Calculated properties

Q: What does r²SCAN give for the (0001) surface plane of TaNb2C2 in R-3m?
A: The vacuum work function is 4.60 eV.

Task: estimate the r2SCAN+rVV10 result for the (100) surface plane of Al5As3Se3 in Pmc21.
Answer: surface formation energy 0.71 J m⁻²

Task: estimate the r2SCAN+rVV10 result for NaCu2AsSe4 in I-42m.
Answer: volume per atom 23.2 Å^3/atom

Task: estimate the HSE06 result for Ga2Si2O5 in Fm-3m.
Answer: formation energy from the elements -2.15 eV per atom

Q: What does r2SCAN+rVV10 give for the (021) surface plane of RbLa4InTe4 in C2/m?
A: The surface formation energy is 0.75 J m⁻².

Q: What does r²SCAN give for Th7Sb6F10 in P-6?
A: The bulk modulus K is 68 GPa.

Q: What does r²SCAN give for the (100) surface of Zn3CoSe4 in Pmc21?
A: The surface formation energy is 0.45 J m⁻².

Task: estimate the r²SCAN result for Ni40IrTe32 in Pm.
Answer: shear modulus G 31 GPa and E-modulus 78 GPa

Task: estimate the r2SCAN+rVV10 result for NiPtAl2 in Fm-3m.
Answer: bulk modulus K 195 GPa

Task: estimate the r²SCAN result for IrPtZn2 in Fm-3m.
Answer: net magnetization 0.00 μ_B/atom

Q: What does r²SCAN give for Sc17SnSe18S18 in P1?
A: The volume per atom is 21.7 Å^3/atom.

Task: estimate the r²SCAN result for the (0001) surface plane of AlNbO3 in P-6m2 (remark: may be polar).
Answer: surface formation energy 1.72 J m⁻²